DFT results

With LAK, we obtain for MnS₂ (manganese disulfide) in P-3m1 (remark: doubtful: it includes the strain energy of another functional's geometry) an energy of formation of -0.76 eV/atom. In the lab, MnS2 (Pa-3) shows a formation enthalpy of -225.71 kJ/mol (298 K).